Calculated properties

When the band of the O-H stretch of hydrogen-bonded OH bonded to Si (one mode per cell) at the reacting site after the step O-HfI3* + H2S → O-HfI2(SH)* + HI (earlier: HfI4 binds at O-H and loses I as HI) on α-cristobalite SiO2(101) surface with 4.9 single silanol groups per nm² (slab model with a cell area of 1.6 nm²) is calculated with r2SCAN+rVV10 (remark: such values missed their lab check in r2SCAN+rVV10; the product may have lower forms), the harmonic vibrational wavenumber ν̃ is 3424 1/cm and the ν̃_harm with H replaced by ²H is 2496 1/cm.

We ran rev-vdW-DF2 on the band of the bend of OH bonded to Ga (the higher in wavenumber of 2 such; one mode per cell) at the reacting site after the step O-ZrCl3* + H2O → O-ZrCl2(OH)* + HCl (earlier: ZrCl4 binds at O-H and loses Cl as HCl) on amorphous InGaZnO4 surface carrying 6.9 × 10¹⁴ OH/cm² (slab model with a cell area of 1.2 nm²) (remark: such values missed their lab check in r2SCAN+rVV10; one small patch, and a learned potential made the glass; other bonds also changed, which the equation doesn't show; the product may have lower forms) and found that its harmonic vibrational wavenumber ν̃ is 930 1/cm.

When the band of the antisymmetric deformation of CH3 bonded to Si (mixed with the umbrella of CH3 bonded to N; 5 modes per cell) at the reacting site after the step SiMe3(NMe2) → SiMe3* + NMe2* on bare β-Si3N4(0001) (1.5 nm² cell) is calculated with r2SCAN+rVV10 (remark: such values missed their lab check in r2SCAN+rVV10; the product may have lower forms), the intensity-weighted band center in the harmonic approximation is 1413 1/cm and the ν̃_harm with H replaced by ²H is 1019 1/cm.

When the band of the antisymmetric Pt-C stretch of CH3 bonded to Pt (one mode per cell) at the reacting site after the step Pt(MeCp)Me3 → Pt(MeCp)Me2* + Me* on bare Ir(111) (1.0 nm² cell) is calculated with r2SCAN+rVV10 (remark: such values missed their lab check in r2SCAN+rVV10; other bonds also changed, which the equation doesn't show; the product may have lower forms), the harmonic vibrational wavenumber ν̃ is 511 1/cm and the ν̃_harm with H replaced by ²H is 470 1/cm.

We ran PBEsol at r2SCAN's lattice on a complex of a scandium atom occupying a hafnium lattice site and a carbon atom occupying an oxygen lattice site in ferroelectric orthorhombic HfO2 (charge +3, at a 3-fold site of O, C1 symmetry, local vibrational mode: the 2nd highest of 3, an asymmetric O-C-O stretch) (remark: its lab check passed, but had no case like this) and found that its ω_harm is 1164 1/cm.

When a gain peak (mostly the C-H stretch of CH3 bonded to N) in the infrared difference spectrum (after less before, reacting groups only, field normal to the surface, 20 cm-1 line width) of the step SiMe3(NMe2) → SiMe3* + NMe2* on pristine InP(110) (slab model with a cell area of 1.5 nm²) is calculated with r2SCAN+rVV10 (remark: the product may have lower forms), the harmonic vibrational wavenumber ν̃ is 2900 1/cm.

We ran rev-vdW-DF2 on the band of the bend of OH bonded to two Al (the highest in wavenumber of 4 such; one mode per cell) at the reacting site after the step O-H* + MoCl5 → O-MoCl4* + HCl on α-Al2O3(0001) (hydroxylated, bridging OH: 15.3 nm⁻²) (slab model with a cell area of 1.4 nm²) (remark: such values missed their lab check in r2SCAN+rVV10; the product may have lower forms) and found that its harmonic vibrational wavenumber ν̃ is 955 1/cm.

We ran r2SCAN on a complex of a fluorine interstitial and a beryllium atom occupying a gallium lattice site in wurtzite GaN in P63mc, hexagonal (charge -1, Cs symmetry, local vibrational mode: the 3rd highest of 7, mostly of atoms other than the defect's F and Be) (remark: may lie within the host's longitudinal optical band) and found that its ω_harm is 757 1/cm.

When the band of the bend of SiH bonded to two Ge and Si (4 modes per cell) at the reacting site before the step H* + H* → H2(g) (at the two atoms of one dimer (Si-H and Si-H)) on otherwise clean Si0.25Ge0.75(001)-2×1 (slab model with a cell area of 2.5 nm²) is calculated with r2SCAN+rVV10, the intensity-weighted band center in the harmonic approximation is 613 1/cm and the ν̃_harm with H replaced by ²H is 450 1/cm.

We ran PBEsol on the band of the rock of CH2 bonded to C and three Mo (one mode per cell) at the reacting site before the step Et* → CH2=CH2* + H* (earlier: Et is adsorbed alone) on pristine Mo(110) (slab model with a cell area of 1.1 nm²) (remark: such values missed their lab check in r2SCAN+rVV10) and found that its harmonic vibrational wavenumber ν̃ is 654 1/cm.

We ran rev-vdW-DF2 on the band of the symmetric Ru-N stretch of NH bonded to three Ru (one mode per cell) at the reacting site after the step NH2* → NH* + H* (earlier: NH2 is adsorbed alone) on pristine Ru(0001) (slab model with a cell area of 1.0 nm²) (remark: such values missed their lab check in r2SCAN+rVV10; the product may have lower forms) and found that its harmonic vibrational wavenumber ν̃ is 566 1/cm.

When a gain peak (mostly the antisymmetric C-H stretch of CH3 bonded to Si; the higher in wavenumber of 2 such) in the infrared difference spectrum (after less before, reacting groups only, field normal to the surface, 20 cm-1 line width) of the step O-H* + SiMe3(NMe2) → O-SiMe3* + HNMe2 on hydroxylated bixbyite Y2O3(111), with 3.1 bridging OH per nm² (1.9 nm² cell) is calculated with r2SCAN+rVV10 (remark: such values missed their lab check in r2SCAN+rVV10; the product may have lower forms), the harmonic vibrational wavenumber ν̃ is 3084 1/cm.

We ran rev-vdW-DF2 on the band of the antisymmetric deformation of CH3 bonded to N (mixed with the umbrella of CH3 bonded to N; 15 modes per cell) at the reacting site after the step Hf(NMe2)4 → Hf(NMe2)3* + NMe2* on pristine Al(111) (slab model with a cell area of 1.1 nm²) (remark: such values missed their lab check in r2SCAN+rVV10; the product may have lower forms) and found that its intensity-weighted band center in the harmonic approximation is 1436 1/cm.

When the band of the bend of SH bonded to Hf and Zn (the 4th highest in wavenumber of 4 such; one mode per cell) at the reacting site after the step S-H* + HfCl4 → S-HfCl3* + HCl on one-third dissociated H2S monolayer on zinc-blende ZnS(110) (one molecule per surface Zn, fragments SH and H) (slab model with a cell area of 1.2 nm²) is calculated with r2SCAN+rVV10 (remark: the product may have lower forms; less sure, as it couples to atoms that were held), the harmonic vibrational wavenumber ν̃ is 374 1/cm.

We ran r2SCAN+rVV10 on a gain peak (mostly the antisymmetric C-H stretch of CH3 bonded to N) in the infrared difference spectrum (after less before, reacting groups only, field normal to the surface, 20 cm-1 line width) of the step Hf(NEtMe)4 → Hf(NEtMe)3* + NEtMe* on clean (100) face of silicon with p(2×2)-ordered buckled dimers (slab model with a cell area of 1.2 nm²) (remark: the product may have lower forms) and found that its harmonic vibrational wavenumber ν̃ is 3009 1/cm.

When the band of the O-H stretch of hydrogen-bonded OH bonded to two Zr (one mode per cell) at the reacting site after the step O-H* + HfCl4 → O-HfCl3* + HCl on hydroxylated m-ZrO2(001) with 7.5 bridging OH/nm² (slab model with a cell area of 1.1 nm²) is calculated with r2SCAN+rVV10 (remark: such values missed their lab check in r2SCAN+rVV10; the product may have lower forms), the harmonic vibrational wavenumber ν̃ is 3262 1/cm and the ν̃_harm with H replaced by ²H is 2376 1/cm.

We ran r2SCAN on O on S's site next to P on S's site in 2H-MoS2 in P63/mmc (2H polytype, at the measured lattice, charge -1, C3v symmetry, local vibrational mode: the 2nd highest of 3, 2-fold degenerate) (remark: may lie within the host's longitudinal optical band) and found that its ω_harm is 486 1/cm.

When a complex of a substitutional tin atom and a substitutional nitrogen atom in diamond-cubic Ge in Fd-3m, cubic (at the measured lattice, charge +1, C3v symmetry, local vibrational mode: the highest of 2) is calculated with HSE06, the harmonic vibrational frequency (64-site supercell, single k-point) is 440 1/cm.

When the band of the N-H stretch of hydrogen-bonded NH2 bonded to Al (one mode per cell) at the reacting site before the step N-H* + N-Hf(NH2)3* → (N)2Hf(NH2)2* + NH3 (earlier: HfCl4 binds at N-H and loses Cl as HCl, then NH3 replaces the grafted group's Cl with NH2, releasing HCl (three times)) on (10-10) face of AlN whose topmost Al atoms each carry one NH2 and whose topmost N atoms each carry one H (slab model with a cell area of 0.9 nm²) is calculated with rev-vdW-DF2, the harmonic vibrational wavenumber ν̃ is 3276 1/cm.

We ran RPBE at r2SCAN's lattice on a complex of a hydrogen interstitial and an yttrium atom occupying a germanium lattice site in hexagonal GeO2 (charge 0, C1 symmetry, local vibrational mode: the 3rd highest of 4, mostly of atoms other than the defect's H, in a phonon gap) (remark: its lab check passed, but had no case like this) and found that its harmonic vibrational frequency (72-site supercell, single k-point) is 648 1/cm.

We ran r2SCAN on As on Ga's site next to C on As's site in zinc-blende GaAs in F-43m (charge 0, C3v symmetry, local vibrational mode: the 2nd highest of 2) and found that its ω_harm is 438 1/cm, its harmonic vibrational frequency (64-site supercell, single k-point) is 442 1/cm and its harmonic frequency with ¹³C substituted for ¹²C at the defect C atom is 422 1/cm.

We ran rev-vdW-DF2 on the band of the bend of GeH bonded to three Si (2 modes per cell) at the reacting site before the step O-H* + HfCl4 → O-HfCl3* + HCl on Si0.5Ge0.5(100) with each dimer bearing OH at its Si end and H at its Ge end, on alternating sides from dimer to dimer along the row (slab model with a cell area of 1.2 nm²) (remark: one random arrangement of the alloy) and found that its intensity-weighted band center in the harmonic approximation is 536 1/cm.

When a hydrogen interstitial in CaF2 in Fm-3m, cubic (charge +1, D2h symmetry, local vibrational mode: the highest of 3, an asymmetric F-H-F stretch) is calculated with HSE06 at r2SCAN's lattice (remark: rough, as the stretch pulls hard on its neighbours), the ω_harm is 1697 1/cm.

We ran PBEsol at r2SCAN's lattice on a complex of a nitrogen atom occupying an oxygen lattice site and a nitrogen atom occupying an oxygen lattice site in β-Ga2O3 (charge +2, at a 3-fold site of O, Ci symmetry, local vibrational mode: the only one, mainly a stretch of N-N) (remark: its lab check passed, but had no case like this) and found that its ω_harm is 1542 1/cm.